Computed values

## c-[C(C(C)(CH$_3$))CHCC(C)CHCH] adsorbed on Ru(10$\bar{1}$1)
RPBE//rev-vdW-DF2 results
remark: the same calculation in rev-vdW-DF2 missed its lab check
formation energy (against CH4(g) and H2(g)): 12.15 eV

## CHCHCO(ads) on Co(0001)
RPBE//rev-vdW-DF2 results
remark: the same calculation in rev-vdW-DF2 missed its lab check
formation energy (against CH4(g), H2O(g) and H2(g)): 5.06 eV